Computed values

Calculations on Au1 Mn1 O3 (#11) with DFT (PBEsol) (remark: not the ground state) yield an E_f of -0.9 eV atom⁻¹. With TM, we obtain for the neutral calcium self-interstitial (Caᵢ) in As1 Ca1 H1 Zn1 (#166) (56 atoms per supercell, pure elements as reference) (remark: doubtful: it includes the strain energy of another functional's geometry) an E_f of 1.9 eV. With r2SCAN+SOC, we obtain for the N3 W1 Y1 (010) surface (#40) (21.7-Å-thick slab) (remark: doubtful: it includes the strain energy of another functional's geometry) an E_surf of 1.1 J m⁻². Calculations on the Ag2 In3 La3 Rh1 (101̄0) surface (#189) (6.5-Å-thick slab) with r2SCAN+SOC yield a calculated bandgap of 0.0 eV. With r2SCAN+D3(BJ), we obtain for a two-dimensional crystal of Hf2 Ta1 Te6 (#12) (2L) an electron work function of 4.6 eV. With DFT (PBEsol), we obtain for the Ge2 Mn1 Pd1 Sr1 (100) surface (#119) (6.4-Å-thick slab) a density of states within about 0.2 eV of the Fermi energy of 0.559 states/eV per atom, a spin polarisation in the vicinity of the Fermi level of -14.43 % and a maximum site-projected spin moment of 3.374 μ_B. Calculations on a gold atom occupying a hafnium lattice site (Au_Hf) in Hf2 S1 (#194) (1-in-16 replacement) with DFT (r2SCAN) yield a unit cell dimension a of 3.372 Å, a cell parameter along the c axis of 11.82 Å, an average bond length at the dopant site (3 nearest neighbors) of 2.792 Å and a relative change in volume per atom of 0.080 %. With HISS+SOC, we obtain for a slab cut parallel to the (112̄0) plane of As1 Pt1 Sr1 (≈11-Å-thick layer with the outermost Sr substituted by Ca, indices in the ordered crystal's lattice basis) a calculated bandgap of 0.0 eV.